compound & case & functional & remark & effective coordination number of Ti & largest displacement of Ti from its ideal site [Å] & largest displacement of O from its ideal site [Å] \\
\hline
a (100) superlattice of anatase TiO2 and SnO2 & 1 and 1 cation planes in turn, stress-free, space group Pmma & r2SCAN+rVV10 & not checked against measurements & 6 & 0.12 & 0.19 \\
SrTiO3 with the perovskite structure & coherently strained (111) film, biaxial ε∥ = -2%, P-1 symmetry & r2SCAN+rVV10 & not checked against measurements & 6 & 0.00 & 0.18 \\